Relaxed structures from a DFT study of the reaction SiH2Cl2* → SiH2Cl* + Cl* on Ni/Si-terminated NiSi(111) precovered with 8.6 CO per nm²

They can include metastable forms and reference structures, such as a clean host or a free molecule. Learned potentials proposed many of the starting structures, and made any amorphous part.

A slab (C10Ni42O10Si48), relaxed in rev-vdW-DF2 with the first 51 atoms held:
110
Lattice="12.2077 0 0 -3.6401 9.4845 0 0 0 25" pbc="T T F"
Si 10.925 0.632 6
Si 5.643 3.794 6
Si 0.36 6.955 6
Ni 10.224 2.833 6.214
Ni 4.942 5.995 6.214
Ni -0.341 9.156 6.214
Si 5.426 0.475 6.349
Si 0.144 3.637 6.349
Si 7.069 6.798 6.349
Si 1.746 1.488 6.425
Si 8.671 4.65 6.425
Si 3.389 7.811 6.425
Ni 3.874 2.291 6.56
Ni -1.409 5.453 6.56
Ni 5.516 8.614 6.56
Si 8.455 1.331 6.774
Si 3.172 4.492 6.774
Si -2.11 7.654 6.774
Ni 6.365 2.25 7.511
Ni 1.083 5.412 7.511
Ni 8.008 8.573 7.511
Ni -0.119 1.743 7.78
Ni 6.806 4.905 7.78
Ni 1.523 8.066 7.78
Si 9.998 2.662 8.517
Si 4.716 5.824 8.517
Si -0.567 8.985 8.517
Ni 2.372 1.702 8.731
Ni 9.297 4.863 8.731
Ni 4.015 8.025 8.731
Si 6.102 0.357 8.942
Si 4.499 2.505 8.866
Si 0.82 3.518 8.942
Si -0.783 5.667 8.866
Si 7.745 6.68 8.942
Si 6.142 8.828 8.866
Ni 8.229 1.16 9.077
Ni 2.947 4.321 9.077
Ni -2.336 7.483 9.077
Si 0.603 0.2 9.291
Si 7.528 3.361 9.291
Si 2.246 6.522 9.291
Ni 10.721 1.119 10.028
Ni 5.438 4.28 10.028
Ni 0.156 7.441 10.028
Ni 4.236 0.612 10.296
Ni -1.046 3.773 10.296
Ni 5.879 6.934 10.296
Si 2.147 1.531 11.033
Si 9.072 4.692 11.033
Si 3.789 7.854 11.033
Ni 6.691 0.544 11.241
Ni 8.347 6.868 11.204
Si 8.829 1.394 11.344
Ni 1.381 3.73 11.28
Si 3.545 4.498 11.355
Si -1.712 7.697 11.384
Ni 0.407 0.003 11.522
Si 5.219 2.396 11.46
Ni 2.026 6.342 11.5
Si -0.112 5.551 11.552
Si 6.882 8.676 11.556
Ni 7.308 3.204 11.68
Si -0.326 2.209 11.864
Si 6.566 5.419 11.897
Si 1.26 8.557 11.874
Ni 9.739 3.153 12.59
Ni 4.377 6.226 12.64
Ni -0.889 9.472 12.597
Ni 3.328 2.572 12.668
Ni 4.954 8.946 12.69
Ni -2.029 5.88 12.81
Si 8.108 6.76 13.547
Si 6.512 0.34 13.582
Si 1.102 3.589 13.65
Si 2.31 6.71 13.702
Si 0.701 0.3 13.839
Si 9.457 1.214 13.846
Si 4.194 4.298 13.931
Ni 5.795 2.538 13.951
Si -1.108 7.594 14.025
Si 7.912 3.691 14.062
Ni -0.638 2.119 14.225
Ni 0.279 5.741 14.203
Ni 0.936 8.576 14.196
Ni 7.067 8.822 14.241
Si -1.521 4.305 14.33
Ni 6.212 5.382 14.286
Si 3.715 1.151 14.396
Si 5.166 7.507 14.425
C 2.718 3.257 14.529
C 2.949 8.227 14.641
C 8.371 2.009 15.248
C -2.165 8.585 15.314
O 2.893 2.226 15.476
C 9.287 4.497 15.605
O 3.961 7.955 15.589
C 5.628 2.423 15.726
C -0.417 2.215 16.002
C 0.483 5.74 15.981
C 6.981 8.797 16.038
C 6.162 5.497 16.077
O 8.317 1.782 16.418
O -2.322 8.619 16.497
O 9.003 4.806 16.708
O 5.621 2.378 16.874
O -0.223 2.301 17.128
O 0.685 5.709 17.11
O 6.08 5.553 17.22
O 6.931 8.77 17.184
